Computed values

When the rhombohedral In₂CTe (112̄0) surface (R3m) (7.9 Å thick film) is calculated with GGA-PBEsol, the specific surface energy is 0.5 J/m2.

We ran optB88-vdW on the trigonal Ga₂InAs₃ (112̄0) surface (P3m1) (6.2 Å thick film) (remark: doubtful: it includes the strain energy of another functional's geometry) and found that its specific surface energy is 0.7 J/m2.

When the (001) surface of Au (gold) (10.2 Å thick film) is calculated with PBE+D3 (remark: doubtful: it includes the strain energy of another functional's geometry), the specific surface energy is 1.9 J/m2. Experiment gives Au (Fm-3m) a mean surface energy of 1.4 J/m² (solid-vapor).

We ran GGA-PBEsol on the orthorhombic VTiSi₄ (110) surface (F222) (8.1 Å thick film) and found that its specific surface energy is 2.6 J/m2.

When the orthorhombic ordered WSi₁.₅Ge₀.₅ (010) surface (Amm2) (6.9 Å thick film) is calculated with r²SCAN, the specific surface energy is 2.2 J/m2.

We ran GGA-PBEsol on the tetragonal NbTiHfN₃ (110) surface (I4mm) (8.7 Å thick film) and found that its specific surface energy is 1.5 J/m2.

When the tetragonal Al₂CuAg (110) surface (P4mm) (6.0 Å thick film) is calculated with MACE-MPA-0 (machine-learned potential), the specific surface energy is 0.9 J/m2.

We ran GGA-PBEsol on the orthorhombic ordered Hf₀.₅Ti₀.₅Si₂ (010) surface (Amm2) (7.2 Å thick film) (remark: doubtful: it includes the strain energy of another functional's geometry) and found that its specific surface energy is 2.2 J/m2.